Calculated properties

We ran HSE on Bi3In4Sb in P-43m and found that its calculated band gap Eg is 0.00 eV.